DFT results

Formula, Space group, System, Method, Remark, Result
AgMg3Cr8F48, P-1, -, r2SCAN+U+rVV10, the magnetic order is undecided, maximum local magnetic moment 0.85 μ_B; μ_0M_s 0.11 T; energetic preference for ferromagnetism over the lowest-lying alternative ordering -1 meV per magnetic atom
TiTaN3, Pnma, (100) face, r2SCAN meta-GGA, -, valence band maximum below the vacuum level 6.02 eV
La8HoCu7O24, Pm-3m, -, r2SCAN+U, 4f levels left out, calculated bandgap energy 0.00 eV
Pr3AlN, Pm-3m, (100) surface, r2SCAN meta-GGA, -, surface formation energy 0.98 J m-2